First-principles data

TiNiCuSi₂ in I4̄m2, No. 119 was studied in r2SCAN+rVV10, where its volume equals 12.9 Å³/atom.
Be₂Sn₂P₃As in C2, No. 5 ((001) in-plane biaxial strain of -1.2%) was studied in r2SCAN meta-GGA, where its volume equals 20.1 Å³/atom.
Sc4S in R-3m (at 0.5 GPa) was studied in MACE-MPA-0 (machine-learned potential), where its volume equals 22.4 Å³/atom.
AgErS₂ in R3̄m, No. 166 was studied in SevenNet-0 (machine-learned potential), where its volume equals 21.4 Å³/atom.
Within SevenNet-0+D3(BJ) (machine-learned potential), O1-NiO2 in P-3m1 (-1.6% uniaxial strain along [1-100]) is found to have a volume of 9.7 Å³/atom.
Within HSE06 hybrid DFT, K6Cu2IBr3 in C2 is found to have a volume of 39.9 Å³/atom.
ordered PtIn₀.₅Ga₀.₅ in P4/mmm, No. 123 was studied in MACE-MPA-0 (machine-learned potential), where its volume equals 16.6 Å³/atom.
Within LAK, GePb₅C₂ in Pmm2, No. 25 is found to have a volume of 29.1 Å³/atom.
Within DFT (PBEsol), Mg2YAg in F-43m is found to have a volume of 21.6 Å³/atom.
Within HSE06 hybrid DFT, γ-TiAl is found to have a volume of 16.0 Å³/atom.
Within HSE12s, Ta2Pt in I4/mmm is found to have a volume of 16.8 Å³/atom.
Within HSE06 hybrid DFT, Si₂GeC in C2/m, No. 12 is found to have a volume of 15.3 Å³/atom.